Within TM, a neutral Ag-on-Au antisite (site 4 of 5) in Au14AgAl (P4/mmm) (32-atom cell) is found to have a density of states N(E) averaged over approximately EF ± 0.4 eV of 0.300 states/eV per atom.
Within r²SCAN+D3(BJ), I_Te in Cd2Mg2S3Te (No. 160) (1 out of 4) (remark: doubtful: it includes the strain energy of another functional's geometry) is found to have a substitution energy of 0.67 eV.
Within PET-MAD-S 1.6 (machine-learned potential), MoRhZr2 (No. 225) is found to have an enthalpy of formation of -0.47 eV/atom.
Within SG4, AgNbSeS2 (Cmc21) (remark: doubtful: it includes the strain energy of another functional's geometry) is found to have an enthalpy of formation of -0.66 eV/atom.
Within DFT-r2SCAN, V_Si⁰ in BaGa2Si2 (No. 63) (supercell size: 30 atoms, reference: pure elements) is found to have an energy of formation of 1.46 eV.
Within DFT-PBEsol, Tl_Pb in AuNaPbSe2 (No. 2) (1 out of 6) is found to have a calculated largest gap near EF of 0.440 eV and a calculated energy separation between the highest filled and lowest empty states of 0.000 eV.
NiRu2Ti (No. 123) was studied in DFT-r2SCAN, where its density of states N(E) averaged over approximately EF ± 0.4 eV equals 0.907 states/eV per atom.
As3GaIn3P(010) (No. 8) (10.5 Å slab) was studied in DFT-HSE06, where its mean NN distance equals 2.503 Å, its separation of the film's two opposite outermost atomic planes equals 9.140 Å and its shortest interatomic contact equals 2.334 Å.